DFT results

formula	space group	functional	density of states within about 0.4 eV of the Fermi level [states/eV per atom]
MgCdCu3Al	P63mc	HSE06	0.161